First-principles data

PET-MAD-S 1.6 (machine-learned potential) gives orthorhombic MoWC in P2₁2₁2 a formation energy of -0.10 eV/atom.
PBEsol gives monoclinic ordered ZnIn₁.₅Ga₀.₅Te₄ in C2 a mean distance from In to its 4 nearest neighbours of 2.805 Å and a mean distance from Ga to its 4 nearest neighbours of 2.652 Å.
LAK gives a (0001) film of magnesium metatitanate (MgTiO₃) (ca. 9 Å thick, outermost titanium exchanged for silicon) an ionization potential of 7.68 eV.
rev-vdW-DF2 predicts that BiSbSeS2 in R3m has an electron effective mass of 0.20 m_e.